Simulation summary

| Formula | Space group | Functional | Elastic stiffness constant C<sub>44</sub> [GPa] | Poisson's ratio (Hill) | Longitudinal acoustic velocity (polycrystalline average) [km/s] | Shear sound speed (polycrystalline) [km/s] | Debye characteristic temperature from elastic data [K] |
|---|---|---|---|---|---|---|---|
| rhombohedral Hf<sub>2</sub>TaCN | R3m, no. 160 | PET-MAD-S 1.6 (machine-learned potential) | 108.4 | 0.255 | 5.040 | 2.891 | 400.8 |